Simulation summary

α-Al2O3(0001) slab with a fluorinated surface holding 10.2 F per nm², top Al atom (originally bonded to 3 F and 3 O) carrying 1 OCH3 (the surface has 1 F fewer), on a reconstructed surface, cell area 1.37 nm² / r2SCAN+rVV10 (remark: the starting site has a lower form; the surface has many rebuilt forms, and lower ones may exist) / Bader atomic charge of Al 2.61 e / Σq_Bader over the ligands -0.83 e / Δz of the Al atom (positive outward) -0.08 Å / shortest bond distance from the Al atom to the surface 1.74 Å / residual coordination number of the Al atom to the surface 5
zinc-blende GaP in F-43m, interstitial Al / DFT-r2SCAN / Bader charge of the Al atom in charge state +3 2.28 e / Bader charge of the Al atom in charge state -1 1.55 e
α-AlF3(01-12) carrying one AlF3 adspecies, added Al atom (originally bonded to 5 F) carrying 2 Br (the surface has 2 F fewer), 1.92 nm² surface cell / r2SCAN+rVV10 (remark: a state may be metastable) / Bader atomic charge of Al 2.53 e / Σq_Bader over the ligands -1.52 e / Δz of the Al atom (positive outward) 0.18 Å / shortest bond distance from the Al atom to the surface 1.80 Å / residual coordination number of the Al atom to the surface 3
zinc-blende CdS in F-43m, interstitial Al / DFT-r2SCAN (remark: the guest may have taken a host atom's site) / Bader charge of the Al atom in charge state +1 2.15 e
Al substituting for Ti in a TiN(001)/monoclinic HfO2(010)/TiN(001) stack carrying 7.5 extra O atoms per nm², electrode termination layer at interface 1, bonded to 5 N and 1 O atoms, sheet density 9.4×10¹³/cm² / DFT-PBEsol (remark: one site in one model) / qB(Al), the net Bader charge 2.46 e
w-indium mononitride, substitutional aluminum on the indium site (Al_In) / DFT-r2SCAN / Bader charge of the Al atom in charge state 0 2.49 e
clean GaN(0001)-2×2 with Ga adatoms, strained by +3.0% in its plane, neutral Al atom on Ga's site, 1.11 nm² surface cell / r2SCAN+rVV10 / Bader charge of the Al atom (in an adatom's place) 1.15 e / Bader charge of the Al atom (in the top atomic layer (a site that bears an adatom)) 2.28 e / Bader charge of the Al atom (in the top atomic layer (a threefold site)) 2.44 e / Bader charge of the Al atom (in the third atomic layer) 2.50 e / Bader charge of the Al atom (in the fifth atomic layer) 2.49 e
2H-WSe2 in P63/mmc, interstitial Al / r2SCAN+rVV10 / Bader charge of the Al atom in charge state +2 1.99 e / Bader charge of the Al atom in charge state +1 1.73 e
hexagonal boron nitride, substitutional aluminum on the boron site (Al_B) / r2SCAN+rVV10 / Bader charge of the Al atom in charge state 0 2.52 e / Bader charge of the Al atom in charge state -2 2.38 e
substitutional Al_Ta in the TaN(001)-electrode/a-HfO2/TaN(001)-electrode stack, electrode termination layer at interface 1, bonded to 5 N and 1 O atoms, sheet density 8.0×10¹³/cm² / DFT-PBEsol (remark: one site in one model) / qB(Al), the net Bader charge 2.43 e
Al on W's site in a stack of monoclinic HfO2(010) between W(110) electrodes with 5.6 more O per nm², electrode termination layer at interface 1, bonded to 1 O and 10 W atoms, sheet density 9.4×10¹³/cm² / LAK (remark: one site in one model) / qB(Al), the net Bader charge 1.58 e
zinc blende gallium monoarsenide in F-43m, cubic, interstitial aluminum atom (Al_i) / DFT-r2SCAN / Bader charge of the Al atom in charge state +3 2.14 e
glassy AlOF, top Al atom (originally bonded to 4 F and 2 O) carrying 2 hfac (the surface has 2 F fewer), on a reconstructed surface, cell area 1.39 nm² / r2SCAN+rVV10 (remark: a state may be metastable; one site of one small amorphous model) / Bader atomic charge of Al 2.62 e / Σq_Bader over the ligands -1.78 e / Δz of the Al atom (positive outward) -0.14 Å / shortest bond distance from the Al atom to the surface 1.78 Å / residual coordination number of the Al atom to the surface 4
Al substituting for Ti in a TiN(001)/monoclinic ZrO2(010)/TiN(001) stack, electrode termination layer at interface 1, bonded to 5 N and 1 O atoms, sheet density 9.2×10¹³/cm² / DFT-HSE06 (remark: one site in one model) / qB(Al), the net Bader charge 2.54 e
cassiterite (tin(IV) oxide), interstitial aluminum atom (Al_i) / DFT-r2SCAN / Bader charge of the Al atom in charge state +3 2.58 e
alpha-gallia, interstitial aluminum atom (Al_i) / DFT-r2SCAN / Bader charge of the Al atom in charge state +3 2.58 e
Al on Mo's site in a stack of amorphous Al2O3 between Mo(110) electrodes with 6.2 more O per nm², 1.0 Å from the electrode's outer plane at interface 1, at a site bonded to 6 Mo + 3 O, 8.9×10¹³ per cm² / DFT-PBEsol (remark: one site in one model) / qB(Al), the net Bader charge 1.87 e
Al on N's site in a stack of amorphous Al2O3 between TiN(001) electrodes, 1.8 Å from the electrode's outer plane at interface 1, at a site bonded to 1 Al + 5 Ti, 8.6×10¹³ per cm² / LAK (remark: one site in one model; the defect moves or rebonds away from this site; unstable Bader basins) / qB(Al), the net Bader charge 1.13 e
rutile magnesium difluoride, interstitial aluminum atom (Al_i) / DFT-r2SCAN / Bader charge of the Al atom in charge state +3 2.64 e / Bader charge of the Al atom in charge state +1 1.28 e
ferroelectric LiTaO3 in R3c, Al on Ta's site / DFT-r2SCAN (remark: this charge state isn't settled) / Bader charge of the Al atom in charge state +3 2.59 e / Bader charge of the Al atom in charge state +2 2.60 e / Bader charge of the Al atom in charge state +1 2.60 e / Bader charge of the Al atom in charge state -2 2.61 e
C-type dysprosium(III) oxide, substitutional aluminum on the dysprosium site (Al_Dy), Wyckoff 8a site, 6-fold coordinated by O, mean neighbour distance 2.28 Å / DFT-r2SCAN / Bader charge of the Al atom in charge state +3 2.56 e / Bader charge of the Al atom in charge state 0 2.58 e
HfZrO4 in P-1, Al on Zr's site, an ordered alloy / DFT-r2SCAN / Bader charge of the Al atom in charge state +1 2.60 e / Bader charge of the Al atom in charge state -1 2.59 e
Al on Pt's site in a stack of amorphous HfO2 between Pt(111) electrodes, in the electrode's outer plane at interface 1, at a site bonded to 1 O + 9 Pt, 9.9×10¹³ per cm² / DFT-PBEsol (remark: one site in one model) / qB(Al), the net Bader charge 2.21 e
H-covered (000-1) surface of 4H-SiC, neutral Al atom on Si's site, 0.98 nm² surface cell / r2SCAN+rVV10 / Bader charge of the Al atom (in the second atomic layer) 2.40 e / Bader charge of the Al atom (in the fourth atomic layer) 2.40 e / Bader charge of the Al atom (in the sixth atomic layer) 2.40 e